Calculated properties

At the r²SCAN level, Sr2InTaO6 in P21/c shows a vibrational free energy (50 K) of 57 meV/atom, a vibrational free energy (100 K) of 54 meV/atom, a vibrational free energy (200 K) of 43 meV/atom, a vibrational free energy (298 K) of 22 meV/atom, a vibrational free energy (600 K) of -77 meV/atom and a vibrational free energy (1000 K) of -266 meV/atom.
At the r²SCAN level, HP-Bi2O3 in P31c shows a calculated least direct gap with spin-orbit coupling of 1.99 eV. Experiment gives Bi2O3 (β, tetragonal, P-421c) a band gap of 2.58 eV.